Calculated properties

crystal, space group, theory, result
MnNi₆Hg, "P6̄m2, #187", PET-OMat-S (machine-learned potential), elastic constant C44 50.97 GPa; Poisson's ratio (Hill average) 0.347; longitudinal speed of sound in a polycrystal 4.768 km/s; transverse speed of sound in a polycrystal 2.305 km/s; elastic Debye temperature 333.8 K
MgCd₂Sn₂Se₅, "R3̄m, #166", DFT-PBEsol, elastic constant C44 33.61 GPa; Poisson's ratio (Hill average) 0.305; longitudinal speed of sound in a polycrystal 4.025 km/s; transverse speed of sound in a polycrystal 2.130 km/s; elastic Debye temperature 247.3 K
In₃Ga₃N₂As₄, "P3m1, #156", DFT-r2SCAN, elastic constant C44 33.35 GPa; Poisson's ratio (Hill average) 0.285; Vickers hardness (empirical estimate) 6.102 GPa; longitudinal speed of sound in a polycrystal 4.816 km/s; transverse speed of sound in a polycrystal 2.642 km/s; elastic Debye temperature 317.5 K
MoCo₄Al₅, "P4/mmm, #123", DFT-r2SCAN, elastic constant C44 149.8 GPa; Poisson's ratio (Hill average) 0.260; longitudinal speed of sound in a polycrystal 7.295 km/s; transverse speed of sound in a polycrystal 4.152 km/s; elastic Debye temperature 600.0 K
CrGaF6, R-3, MACE-MPA-0 (machine-learned potential), elastic constant C44 64.73 GPa; Poisson's ratio (Hill average) 0.056; longitudinal speed of sound in a polycrystal 5.113 km/s; transverse speed of sound in a polycrystal 3.507 km/s; elastic Debye temperature 484.2 K
SrAgTeF, "P4/nmm, #129", SevenNet-l3i5 (machine-learned potential), elastic constant C44 16.99 GPa; Poisson's ratio (Hill average) 0.328; longitudinal speed of sound in a polycrystal 3.324 km/s; transverse speed of sound in a polycrystal 1.683 km/s; elastic Debye temperature 196.8 K
HfTa₄C₄P, "I4/mmm, #139", MACE-MPA-0 (machine-learned potential), elastic constant C44 128.9 GPa; Poisson's ratio (Hill average) 0.255; longitudinal speed of sound in a polycrystal 6.325 km/s; transverse speed of sound in a polycrystal 3.626 km/s; elastic Debye temperature 521.4 K
Sr₂CoPO₆, "Fm3̄m, #225", DFT-PBEsol, elastic constant C44 130.3 GPa; largest spin moment on one atom 2.823 μB; Poisson's ratio (Hill average) 0.272; longitudinal speed of sound in a polycrystal 7.270 km/s; transverse speed of sound in a polycrystal 4.071 km/s; elastic Debye temperature 616.9 K
Ti3V3MoMn, R-3, MACE-MPA-0 (machine-learned potential), elastic constant C44 32.47 GPa; Poisson's ratio (Hill average) 0.376
BaPbI, "R3̄m, #166", vdW-DF3-opt1, elastic constant C44 10.50 GPa; Poisson's ratio (Hill average) 0.311
Y2Ni5Si2, P4/mmm, SevenNet-l3i5 (machine-learned potential), elastic constant C44 34.80 GPa; Poisson's ratio (Hill average) 0.384; longitudinal speed of sound in a polycrystal 4.947 km/s; transverse speed of sound in a polycrystal 2.150 km/s; elastic Debye temperature 293.7 K
Zr₂NiAs₂, "P6₃/mmc, #194", PET-OMat-S (machine-learned potential), elastic constant C44 75.58 GPa; Poisson's ratio (Hill average) 0.310; longitudinal speed of sound in a polycrystal 5.281 km/s; transverse speed of sound in a polycrystal 2.768 km/s; elastic Debye temperature 352.6 K